Simulation summary

formula & space group & case & method & remark & result \\
\hline
(111) CoPt$_3$ surface & Pm$\bar{3}$m & - & RPBE & - & RPBE adsorption energy of H -0.28 eV \\
MnFeB3 & Cmcm & (131) surface & RPBE & - & RPBE adsorption energy of H -0.40 eV; *OH adsorption energy ΔE from RPBE -0.52 eV; ΔE(*H) − ΔE(*OH) (GGA-RPBE) 0.13 eV \\
(114) CoPd$_7$ surface & I4/mmm & - & RPBE & - & RPBE adsorption energy of H -0.40 eV; *OH adsorption energy ΔE from RPBE 0.46 eV; ΔE(*H) − ΔE(*OH) (GGA-RPBE) -0.86 eV \\
(001) Ta$_4$Mo$_3$Ir surface & Pmmm & - & RPBE & - & RPBE adsorption energy of H -0.767 eV \\
(211) Ti$_3$Si$_2$ surface & P4/mbm & - & RPBE & - & RPBE adsorption energy of H -1.113 eV \\
(111) DyZrPd$_6$ surface & Fm$\bar{3}$m & slab: large & RPBE & - & RPBE adsorption energy of H -0.66 eV; *CO adsorption energy ΔE from RPBE -1.60 eV; ΔE(*H) − ΔE(*CO) (GGA-RPBE) 0.93 eV \\
(010) GdAu surface & Cmcm & - & RPBE & - & RPBE adsorption energy of H -0.36 eV; *OH adsorption energy ΔE from RPBE -1.75 eV; ΔE(*H) − ΔE(*OH) (GGA-RPBE) 1.39 eV \\
(0001) beryllium surface & P6$_3$/mmc & - & RPBE & - & RPBE adsorption energy of H -0.40 eV; *OH adsorption energy ΔE from RPBE -0.85 eV; ΔE(*H) − ΔE(*OH) (GGA-RPBE) 0.46 eV \\
(104) Sc$_4$PdZn$_3$ surface & P4/mmm & - & RPBE & - & RPBE adsorption energy of H -0.76 eV \\
(10$\bar{1}$0) Pd$_3$Te$_8$ surface & R$\bar{3}$ & - & RPBE & - & RPBE adsorption energy of H 0.28 eV; RPBE adsorption energy of O 1.85 eV; difference in energy of adsorption (H minus O) at the GGA-RPBE level -1.57 eV \\
(001) ZrSe$_2$S surface & P2$_1$/m & - & RPBE & - & RPBE adsorption energy of H 0.78 eV \\
rock-salt MnN & Fm-3m & (100) surface & RPBE & - & RPBE adsorption energy of H 0.07 eV \\
(11$\bar{2}$0) Zn$_5$Se$_4$S surface & R3m & - & RPBE & relaxed again to a volume 9% larger than its try's & RPBE adsorption energy of H 1.74 eV \\
(101) TbPdSn surface & Pnma & - & RPBE & - & RPBE adsorption energy of H -0.38 eV \\
(100) Cr3Si-type Mo$_3$Al surface & - & - & RPBE & - & RPBE adsorption energy of H -0.80 eV; *OH adsorption energy ΔE from RPBE -1.19 eV; ΔE(*H) − ΔE(*OH) (GGA-RPBE) 0.39 eV \\
(10$\bar{1}$0) NaMo$_3$Te$_3$ surface & P6$_3$/m & - & RPBE & - & RPBE adsorption energy of H 0.77 eV \\
(10$\bar{2}$) SrSb$_2$ surface & P2$_1$/m & - & RPBE & - & RPBE adsorption energy of H 0.24 eV; *OH adsorption energy ΔE from RPBE -1.18 eV; ΔE(*H) − ΔE(*OH) (GGA-RPBE) 1.43 eV \\
Ta2BS & P63/mmc & (0001) surface & RPBE & - & RPBE adsorption energy of H -0.90 eV; RPBE adsorption energy of N -1.23 eV; difference in energy of adsorption (H minus N) at the GGA-RPBE level 0.33 eV \\
(100) Hf$_2$TaN$_4$ surface & Fd$\bar{3}$m & - & RPBE & - & RPBE adsorption energy of H 0.019 eV \\
(01$\bar{1}$2) Hf$_2$TiN$_3$ surface & P$\bar{3}$m1 & slab: large & RPBE & - & RPBE adsorption energy of H -0.44 eV \\
Hf8N5 & P-4m2 & (001) surface & RPBE & - & RPBE adsorption energy of H -0.438 eV \\
(130) Zr$_3$ZnO surface & Cmcm & - & RPBE & - & RPBE adsorption energy of H -0.952 eV \\
TiNi6Zn5 & P2/m & (001) surface & RPBE & - & RPBE adsorption energy of H -0.36 eV; RPBE adsorption energy of S -1.30 eV; difference in energy of adsorption (H minus S) at the GGA-RPBE level 0.94 eV \\
Ba2Mg17 & R-3m & (10-11) surface & RPBE & - & RPBE adsorption energy of H -0.21 eV; RPBE adsorption energy of S -2.27 eV; difference in energy of adsorption (H minus S) at the GGA-RPBE level 2.05 eV \\